{"formula": "orthorhombic SnCu2Th2 (111) surface", "sg": "Cmmm, No. 65", "xc": "r2SCAN", "surface energy [J/m²]": 1.2}
{"formula": "tetragonal GaInMgTe4 (103) surface", "sg": "I-4, No. 82", "xc": "r2SCAN", "surface energy [J/m²]": 0.4}
{"formula": "tetragonal Ni2Sc3 (100) surface", "sg": "P4/mbm, No. 127", "case": "non-spin-polarized", "xc": "r2SCAN", "surface energy [J/m²]": 1.5}
{"formula": "NiAs-type SnIr (21-30) surface", "xc": "r2SCAN", "surface energy [J/m²]": 1.6}
{"formula": "triclinic ReSn4Hg3Ag8Se16 (100) surface", "sg": "P1, No. 1", "xc": "r²SCAN+rVV10", "surface energy [J/m²]": 0.3}
{"formula": "Be2PbGeP4", "sg": "I-4", "case": "(100) surface", "xc": "r2SCAN", "surface energy [J/m²]": 0.9}
{"formula": "orthorhombic ZnSc2N (130) surface", "sg": "Cmcm, No. 63", "xc": "r2SCAN", "surface energy [J/m²]": 1.5}
{"formula": "BaSrZnWO6", "sg": "F-43m", "case": "(331) surface", "xc": "r2SCAN", "remark": "perhaps lowered by a distortion", "surface energy [J/m²]": 1.1}
{"formula": "triclinic CuAg2PO4 (112) surface", "sg": "P1, No. 1", "xc": "r2SCAN", "surface energy [J/m²]": 0.5}
{"formula": "hexagonal AuMgY (11-21) surface", "sg": "P-62m, No. 189", "xc": "r2SCAN", "surface energy [J/m²]": 1.1}
{"formula": "rhombohedral Tl2HgTe (10-17) surface", "sg": "R-3m, No. 166", "xc": "r²SCAN+rVV10", "surface energy [J/m²]": 0.3}
{"formula": "rhombohedral Ta3TiO6 (21-31) surface", "sg": "R-3, No. 148", "xc": "r²SCAN+rVV10", "surface energy [J/m²]": 1.4}
{"formula": "hexagonal Ca3SbBO3 (0001) surface", "sg": "P6_3/mmc, No. 194", "xc": "r2SCAN", "remark": "may be polar", "surface energy [J/m²]": 1.1}
{"formula": "rhombohedral Al3Ir2Li3 (01-12) surface", "sg": "R3m, No. 160", "xc": "r2SCAN", "surface energy [J/m²]": 1.2}
{"formula": "orthorhombic VNbP (112) surface", "sg": "Pnma, No. 62", "xc": "r2SCAN", "surface energy [J/m²]": 2.1}
{"formula": "monoclinic CuHf4Ge4 (31-3) surface", "sg": "C2/m, No. 12", "xc": "r2SCAN", "surface energy [J/m²]": 1.6}
{"formula": "Ti6Ni16Ge7", "sg": "Fm-3m", "case": "(331) surface, no spin", "xc": "r2SCAN", "surface energy [J/m²]": 2.1}
{"formula": "tetragonal ZnRu4Nb3 (312) surface", "sg": "P4/mmm, No. 123", "xc": "r2SCAN", "surface energy [J/m²]": 2.5}
{"formula": "SrIn2As2", "sg": "P63/mmc", "case": "(10-10) surface", "xc": "r2SCAN", "surface energy [J/m²]": 0.6}
{"formula": "tetragonal ZnCo2Hf2 (001) surface", "sg": "P4/mbm, No. 127", "xc": "r2SCAN", "surface energy [J/m²]": 1.9}
{"formula": "orthorhombic GaZnGeAs3 (201) surface", "sg": "P222_1, No. 17", "xc": "r2SCAN", "surface energy [J/m²]": 0.8}
{"formula": "tetragonal Rh2PrSi2 (001) surface", "sg": "I4/mmm, No. 139", "xc": "r2SCAN", "surface energy [J/m²]": 1.5}
{"formula": "cubic K3SbTe3 (210) surface", "sg": "P2_13, No. 198", "xc": "r²SCAN+rVV10", "surface energy [J/m²]": 0.3}
{"formula": "orthorhombic Fe2NdSiC (112) surface", "sg": "Cmcm, No. 63", "xc": "r2SCAN", "surface energy [J/m²]": 1.5}